Simulation summary

| formula | symmetry | system | method | remark | specific surface energy [J m⁻²] |
|---|---|---|---|---|---|
| (010) Mn surface | Cmcm | film thickness 13.7 Å | BEEF-vdW | doubtful: it includes the strain energy of another functional's geometry | 3.29 |
| Mg-Ga compound MgGa | P-6m2 | (11-20) face, film thickness 9.5 Å | PBEsol | - | 0.75 |
| Sc-Zn-Sn compound ScZnSn | Pnma | (010) face, film thickness 8.6 Å | PBEsol | - | 1.14 |
| (010) Nb3As2P surface | Imm2 | film thickness 15.2 Å | r2SCAN | - | 2.62 |
| (11-20) Au2GeSb surface | R-3m | film thickness 4.0 Å | PBEsol | - | 0.72 |
| Sr-Ni-Al compound SrNiAl2 | Cmcm | (110) face, film thickness 7.7 Å | HSE06 | doubtful: it includes the strain energy of another functional's geometry | 1.06 |
| W-Mo compound W2Mo | Cmcm | (001) face, film thickness 8.9 Å | EAM (force field) | - | 2.43 |
| titanium indium carbide (Ti4In2C) | I41/amd | (001) face, film thickness 6.4 Å | PET-OMat-S (machine-learned potential) | - | 0.94 |
| Y-Ni-Zn compound YNi2Zn4 | I4/mmm | (100) face, film thickness 9.5 Å | PBEsol | - | 1.47 |
| barium thorium copper sulfide (Ba2ThCu2S5) | C2/m | (010) face, film thickness 8.1 Å | PET-MAD-S 1.6 (machine-learned potential) | - | 0.82 |
| CoPTe | P213 | (001) surface, 8.6 Å film | r2SCAN | - | 0.86 |
| K-Pb-Bi compound KPbBi | P63mc | (11-20) face, film thickness 9.3 Å | r2SCAN | - | 0.32 |
| tungsten molybdenum chromium carbide (WMoCrC3) | P3m1 | (11-20) face, film thickness 4.3 Å | HSEsol | doubtful: it includes the strain energy of another functional's geometry | 3.99 |
| scandium silver germanide (ScAgGe) | P-6m2 | (11-20) face, film thickness 10.8 Å | HSE06 | doubtful: it includes the strain energy of another functional's geometry | 1.32 |
| Hf3Zr2C2N3 | I4mm | (110) surface, 9.1 Å film | SevenNet-0 (machine-learned potential) | - | 1.32 |
| Sr-Cu compound SrCu3 | R-3m | (11-20) face, film thickness 6.2 Å | N12-SX | doubtful: it includes the strain energy of another functional's geometry | 1.00 |